Computed values

Calculations on monoclinic Ac3MnGa2O9 (#12) with r2SCAN+U yield a quadrupole coupling size (Ga) of 11.4 MHz and a highest NQR line (Ga) of 5.68 MHz.